{"formula": "Hf4ZrBN4", "sg": "I4/m", "xc": "revTPSS", "formation energy from the elements [eV/atom]": -1.67}
{"formula": "Sc2NiGa", "sg": "P4/mmm", "xc": "SG4", "density of states N(E) averaged over approximately EF ± 0.2 eV [states/eV per atom]": 0.597, "Fermi-surface average of vF [10⁵ m/s]": 3.779}
{"formula": "MnHg3Se4", "sg": "P-43m", "case": "-0.5% biaxial strain in the (111) plane", "xc": "PBEsol+DMFT", "largest lasting magnetic moment of any d shell in the paramagnetic regime [μB]": 4.483, "maximum equal-time d-shell moment [μB]": 4.529}
{"formula": "rock salt indium phosphide", "sg": "Fm-3m", "case": "+2.4% uniaxial strain along [110], other dimensions held", "xc": "HSE03", "density of states N(E) averaged over approximately EF ± 0.2 eV [states/eV per atom]": 0.469, "Fermi-surface average of vF [10⁵ m/s]": 7.691}
{"formula": "LaHg2Zn", "sg": "Fm-3m", "xc": "PET-MAD-S 1.6 (machine-learned potential)", "formation energy from the elements [eV/atom]": -0.39}
{"formula": "FeAg3", "sg": "Pm-3m", "xc": "r2SCAN+rVV10", "remark": "not the ground state", "density of states N(E) averaged over approximately EF ± 0.2 eV [states/eV per atom]": 1.219, "Fermi-surface average of vF [10⁵ m/s]": 2.812, "spin polarization ratio near the Fermi energy [%]": -75.05, "highest spin moment of any atom [μB]": 3.192}
{"formula": "Nb3CrAl2C2", "sg": "P3m1", "xc": "r2SCAN", "density of states N(E) averaged over approximately EF ± 0.2 eV [states/eV per atom]": 0.387}
{"formula": "CaZrPb2O6", "sg": "P4mm", "xc": "PBEsol", "remark": "without LO-TO splitting", "ω_max(Γ) [cm^-1]": 713}
{"formula": "Sc2RuFeO6", "sg": "P4/mmm", "xc": "mBEEF", "net magnetization [μB/atom]": 0.59}
{"formula": "chalcopyrite magnesium germanium phosphide", "xc": "SevenNet-l3i5 (machine-learned potential)", "formation energy from the elements [eV/atom]": -0.32}
{"formula": "tetragonal potassium niobate", "case": "+5.4% shear strain between [110] and [001]", "xc": "r2SCAN", "calculated energy gap [eV]": 2.40}
{"formula": "Cd3SnTe4", "sg": "Pm-3m", "case": "+2.25% shear strain between [110] and [001]", "xc": "r2SCAN", "mean nearest-neighbour distance [Å]": 3.071, "shortest Cd–X distance (X in the first shell) [Å]": 3.071, "longest Cd–X distance (X = first-shell neighbor) [Å]": 3.071}
{"formula": "ordered Ba0.75Ca0.25S", "sg": "Pm-3m", "xc": "r2SCAN", "ΔE relative to the P4/mmm configuration [meV atom⁻¹]": 17.85}
{"formula": "LiTiIrSn", "sg": "F-43m", "case": "on the lattice of LiHfIrSn", "xc": "HSE06", "calculated minimum direct energy gap [eV]": 2.089, "direction-averaged hole mass mh (harmonic mean) [mₑ]": 0.692}
{"formula": "NaCaScF6", "sg": "P3", "xc": "HSE06", "formation energy from the elements [eV/atom]": -3.81}
{"formula": "α-molybdenum monoboride", "case": "at 10 GPa", "xc": "vdW-DF3-opt1", "density of states N(E) averaged over approximately EF ± 0.2 eV [states/eV per atom]": 0.316}
{"formula": "Ti2MnRh2AuGa2", "sg": "P-4m2", "xc": "PET-OMat-S (machine-learned potential)", "formation energy from the elements [eV/atom]": -0.58}
{"formula": "Mo2Au", "sg": "I4/mmm", "xc": "PET-OMat-S (machine-learned potential)", "atomic volume [Å³/atom]": 16.3}
{"formula": "ordered In0.2Al0.4Ga0.4Sb", "sg": "Cc", "xc": "PET-OMat-S (machine-learned potential)", "compression modulus [GPa]": 43}
{"formula": "C20H10N2", "sg": "P-1", "case": "at 4 GPa", "xc": "PET-OMat-S+D3(BJ) (machine-learned potential)", "lowest zone-center optical phonon frequency (negative if imaginary) [cm^-1]": 77.10}
{"formula": "HfIrSn", "sg": "Pnma", "xc": "PET-OMat-S (machine-learned potential)", "formation energy from the elements [eV/atom]": -0.52}
{"formula": "Mo4Al2CN", "sg": "P-31m", "xc": "v2-sregTM", "density of states N(E) averaged over approximately EF ± 0.4 eV [states/eV per atom]": 0.740}
{"formula": "Co4Ni3", "sg": "Cm", "xc": "PBEsol", "atomic volume [Å³/atom]": 10.4}
{"formula": "ordered Sc0.4In0.4Al0.2N", "sg": "R-3m", "case": "R-3m order with 25% unlike pairs", "xc": "r2SCAN", "formation energy from the elements [eV/atom]": -1.07}
{"formula": "Ca3Ag3SbP2", "sg": "P-6", "case": "on the lattice of Ca3Ag3AsP2", "xc": "PET-MAD-S 1.6 (machine-learned potential)", "remark": "without LO-TO splitting", "ω_max(Γ) [cm^-1]": 263}
{"formula": "CoNiRu", "sg": "P3m1", "xc": "PBEsol", "net magnetization [μB/atom]": 0.59}
{"formula": "LuCoAl4", "sg": "Cmcm", "xc": "PBEsol", "atomic volume [Å³/atom]": 16.3}
{"formula": "InBi2Se4", "sg": "R-3m", "xc": "HISS", "density of states N(E) averaged over approximately EF ± 0.2 eV [states/eV per atom]": 0.582}
{"formula": "GaAlPBi", "sg": "Pmn2_1", "xc": "r2SCAN+rVV10", "density of states N(E) averaged over approximately EF ± 0.2 eV [states/eV per atom]": 0.040}
{"formula": "Pb2SnSTe2", "sg": "I4/mmm", "case": "at 4.5 GPa", "xc": "HSE06", "calculated energy gap [eV]": 0.26}
{"formula": "ordered Ge0.25Si0.75", "sg": "P-4m2", "xc": "GW (G0W0 from PBE)", "calculated minimum direct energy gap [eV]": 1.144}
{"formula": "C2N4O4S3", "sg": "C2/c", "case": "at 1.5 GPa", "xc": "optB88-vdW", "effective mass of electrons [mₑ]": 3.11}